Computed values

Compound & Case & Theory & Remark & Result \\
\hline
Ru(acac)2(CO)$_2$* → Ru(CH$_3$C(O)CHC(CH$_2$)O)(acac)(CO)$_2$* + H* (acac = acetylacetonate) on Ru(10-15) with a preadsorbed CH$_3$ layer of 4.1 per nm² & 1.69 nm² cell, acac: acetylacetonate & harmonic transition-state theory on optB88-vdW//rev-vdW-DF2 & the same calculation in rev-vdW-DF2 missed its lab check on clean surfaces' barriers; may be too fast, as any rise to the separated fragments isn't counted & log10 of the forward rate constant in s⁻¹ (200 °C) 6.3; log10 of the forward rate constant in s⁻¹ (300 °C) 7.3; log10 of the forward rate constant in s⁻¹ (400 °C) 8.0 \\
CHCHCCHCCH(ads) → CHCCHCCH(ads) + CH(ads) on Ir(100) & - & harmonic transition-state theory on r2SCAN+rVV10//rev-vdW-DF2 & the same calculation in rev-vdW-DF2 missed its lab check on barriers & log10 of the forward rate constant in s⁻¹ (200 °C) 2.3; log10 of the forward rate constant in s⁻¹ (300 °C) 4.2; log10 of the forward rate constant in s⁻¹ (400 °C) 5.5; log10 of the backward rate constant in s⁻¹ (300 °C, per site at unit coverages) 1.3 \\